Calculated properties

Calculations on HfTiN2 [P-6m2] with DFT (PBE) yield a wavenumber of the lowest-lying optical phonon at the Brillouin zone centre (negative if imaginary) of 184.4 1/cm.
Calculations on BiSbSeTe2 [R3m] with PET-OMat-S+D3(BJ) (machine-learned potential) yield a wavenumber of the lowest-lying optical phonon at the Brillouin zone centre (negative if imaginary) of 46.09 1/cm.
With DFT (PBE), we obtain for LaCu2InO4 [C2/m] a wavenumber of the lowest-lying optical phonon at the Brillouin zone centre (negative if imaginary) of 70.43 1/cm.
With PET-MAD-S 1.6 (machine-learned potential), we obtain for ordered Ta$_{0.5}$Nb$_{0.5}$P [Imm2, No. 44] a wavenumber of the lowest-lying optical phonon at the Brillouin zone centre (negative if imaginary) of 148.5 1/cm.
Calculations on B$_2$NP [R3m, No. 160] with DFT (PBEsol) yield a wavenumber of the lowest-lying optical phonon at the Brillouin zone centre (negative if imaginary) of 289.5 1/cm.
With PET-OMAD-S+D3(BJ) (machine-learned potential), we obtain for InGaSeTe [Cm, No. 8] (remark: doubtful: it relaxed to a cell whose proportions differ from the given one's by over 8%) a wavenumber of the lowest-lying optical phonon at the Brillouin zone centre (negative if imaginary) of 55.10 1/cm.
With DFT-LDA, we obtain for NiSnO$_2$Cl$_2$ [Pmm2, No. 25] a wavenumber of the lowest-lying optical phonon at the Brillouin zone centre (negative if imaginary) of 98.27 1/cm.
Calculations on IrCo6 [R-3] with PET-OMat-S (machine-learned potential) yield a wavenumber of the lowest-lying optical phonon at the Brillouin zone centre (negative if imaginary) of 132.0 1/cm.
Calculations on PbCdTe$_2$ [R$\bar{3}$m, No. 166] with DFT-LDA yield a wavenumber of the lowest-lying optical phonon at the Brillouin zone centre (negative if imaginary) of 59.89 1/cm.
With PET-OMat-S (machine-learned potential), we obtain for MnFeGe4 [I422] a wavenumber of the lowest-lying optical phonon at the Brillouin zone centre (negative if imaginary) of 126.5 1/cm.
With MACE-MPA-0+D3(BJ) (machine-learned potential), we obtain for W$_2$MoS$_3$Se$_3$ [Cm, No. 8] a wavenumber of the lowest-lying optical phonon at the Brillouin zone centre (negative if imaginary) of 74.32 1/cm.
With DFT (PBEsol), we obtain for YSc$_4$N$_5$ [C2/m, No. 12] a wavenumber of the lowest-lying optical phonon at the Brillouin zone centre (negative if imaginary) of 182.1 1/cm.
With PET-MAD-S 1.6 (machine-learned potential), we obtain for PtCoOSe [R3m, No. 160] a wavenumber of the lowest-lying optical phonon at the Brillouin zone centre (negative if imaginary) of 105.3 1/cm.
With PET-OMat-S (machine-learned potential), we obtain for Fe$_5$Co$_2$ [C2/m, No. 12] a wavenumber of the lowest-lying optical phonon at the Brillouin zone centre (negative if imaginary) of 118.1 1/cm.
Calculations on CuSn$_4$AuBi$_4$ [C2, No. 5] with PET-OMAD-S (machine-learned potential) yield a wavenumber of the lowest-lying optical phonon at the Brillouin zone centre (negative if imaginary) of 25.39 1/cm.
With MACE-MPA-0 (machine-learned potential), we obtain for ordered HgSe$_{0.2}$Te$_{0.8}$ [Cm, No. 8] a wavenumber of the lowest-lying optical phonon at the Brillouin zone centre (negative if imaginary) of 24.89 1/cm.